Simulation summary

Compound; Space group; Case; Theory; Result
orthorhombic Ta2Se5; No. 59; -2% equibiaxial strain in (001); HSE06+D3; "d_max from Ta to its first coordination shell 2.623 Å; strain along the (001) plane normal 1.662 %"
orthorhombic TiTaCu5Pt; No. 25; -; r2SCAN meta-GGA; d_max from Ta to its first coordination shell 2.744 Å
monoclinic TaPtSe3Te; No. 8; -2% equibiaxial strain in (100); r²SCAN+D3(BJ); "d_max from Ta to its first coordination shell 3.003 Å; strain along the (100) plane normal 2.099 %"
orthorhombic Hf3Ta4TiSi4; No. 38; -1% equibiaxial strain in (001); r2SCAN meta-GGA; "d_max from Ta to its first coordination shell 3.353 Å; strain along the (001) plane normal 0.576 %"
1T'-tantalum ditelluride; -; +3% equibiaxial strain in (100); r²SCAN+D3(BJ); "d_max from Ta to its first coordination shell 2.911 Å; strain along the (100) plane normal -2.805 %"
Zr2CrWTa4C8; P-1; +1.5% biaxial strain in the (001) plane; r2SCAN meta-GGA; "d_max from Ta to its first coordination shell 2.307 Å; strain along the (001) plane normal -0.842 %"
Ta4Nb7; P-1; at 3 GPa; r2SCAN meta-GGA; "d_max from Ta to its first coordination shell 2.876 Å; volumetric strain -1.549 %"
orthorhombic TaTi3C2Ge2; No. 25; uniaxial strain ∥ [001]: -1.6%; r2SCAN meta-GGA; "d_max from Ta to its first coordination shell 2.234 Å; avg. transverse strain εT 0.355 %"